With one-shot HSE06 on r2SCAN+rVV10 orbitals and geometries, we obtain for a freestanding (111)-oriented HfO$_2$ thin film 6 cation layers thick, cut from the ferroelectric orthorhombic Pca2_1 phase (c as the polar axis, (1×2) cell, adsorbates: 2 OH⁻ (positive face) and 2 H⁺ (negative face), defects per 90 Å² cell: 2 Y_Hf and 1 V_O, dopant site: outermost cation layer at the positive polar face) (remark: not checked against measurements) a solution energy E$_{sol}$ with respect to C-type Y$_2$O$_3$ and monoclinic HfO$_2$ of -1.180 eV per Y.

With r2SCAN+rVV10, we obtain for an isolated slab of 6 cation layers cleaved from bulk Fm-3m fluorite CeO$_2$ parallel to (111) (1×2 cell, bare, 2 Y_Ce + 1 V_O per 102 Å² cell, dopants in the second cation layer) (remark: not checked against measurements) a solution energy (taking up bixbyite Y2O3 and giving off fluorite CeO2) of 0.241 eV per Y and a vacuum-level offset of the doped film minus that of the undoped film (dopant-side face relative to the opposite face) of -0.42 eV.